First-principles data

At the r²SCAN+D3(BJ) level, Cl₆CsInSr (P312, no. 149) shows an average electronic part of the relative permittivity of 2.425, a zero-frequency electronic refractive index (directional average) of 1.557 and a linear birefringence (e-ray index minus o-ray index) of -0.052. According to PBEsol, CdTe₄Zn₃ (R3m, no. 160) (under uniaxial strain of +3% in the [112̄0] direction) (remark: doubtful) has an average electronic part of the relative permittivity of 9.221 and a zero-frequency electronic refractive index (directional average) of 3.037. According to r2SCAN, RbMgH3 (R-3m) has an average electronic part of the relative permittivity of 3.098, a zero-frequency electronic refractive index (directional average) of 1.760 and a linear birefringence (e-ray index minus o-ray index) of 0.023. At the PBEsol level, Au₄KP₂Rb (I4̄, no. 82) (remark: doubtful) shows an average electronic part of the relative permittivity of 13.12 and a zero-frequency electronic refractive index (directional average) of 3.622. In experiments on unstrained Zn2SiO4 (willemite, R-3), the refractive index is 1.7 (single crystal, at 589 nm, single value for birefringent crystal). According to r²SCAN+D3(BJ)-ATM, zinc silicate phase III (+1% biaxial strain parallel to (010)) has an average electronic part of the relative permittivity of 2.987 and a zero-frequency electronic refractive index (directional average) of 1.728. According to r2SCAN, GaI₄Li₂Na (I4/mmm, no. 139) has an average electronic part of the relative permittivity of 4.794, a zero-frequency electronic refractive index (directional average) of 2.189 and a linear birefringence (e-ray index minus o-ray index) of -0.196. At the PBEsol level, HgMg₃Te₄ (Amm2, no. 38) (remark: doubtful) shows an average electronic part of the relative permittivity of 7.348 and a zero-frequency electronic refractive index (directional average) of 2.711. Experiment gives Al0.2Ga0.8N (alloy, P63mc) an electronic permittivity of 4.77 (film, in the basal plane, strained on GaN, infrared reflectance fit). At the AK13 level, Ga4AlN5 (I-4) shows an average electronic part of the relative permittivity of 4.947, a zero-frequency electronic refractive index (directional average) of 2.224 and a linear birefringence (e-ray index minus o-ray index) of -0.001. At the PBEsol level, Cu₆TaTe₈V (P4̄m2, no. 115) (remark: doubtful) shows an average electronic part of the relative permittivity of 11.24, a κl,avg (300 K) of 4.673 W/m·K, a phonon thermal conductivity perpendicular to the c-axis at 300 K of 4.663 W/m·K, a lattice contribution to the c-axis thermal conductivity at 300 K of 4.692 W/m·K, an orientation-averaged phonon thermal conductivity at 300 K for isotopically pure material of 4.736 W/m·K and a zero-frequency electronic refractive index (directional average) of 3.353. At the PBEsol level, AsGe₂Mg₂P₃ (C2, no. 5) (remark: doubtful) shows an average electronic part of the relative permittivity of 10.29 and a zero-frequency electronic refractive index (directional average) of 3.208. At the PBEsol level, HfO₈Sn₂Zr (Immm, no. 71) shows an average electronic part of the relative permittivity of 4.690 and a zero-frequency electronic refractive index (directional average) of 2.166. At the LDA level, CdHfO₄Zn (Amm2, no. 38) shows an average electronic part of the relative permittivity of 4.912 and a zero-frequency electronic refractive index (directional average) of 2.216.